Q: What does TASK give for an O vacancy near the interface of monoclinic HfO$_{2}$(001) on amorphous SiO$_{2}$ (0.2 Å into the monoclinic HfO2 from interface 1) (remark: one site in one model; a metastable level in HSE06; the same calculation in HSE06 missed its lab check)?
A: The +1/0 transition energy with respect to the valence-band top of monoclinic HfO$_{2}$ is 2.47 eV.